Simulation summary

Crystal; Space group; System; Functional; PBE energy above the lower-lying structure in the trial's report [meV/atom]
orthorhombic PdBi2; Pnnm; compare: structure; PBE against the same structure; 59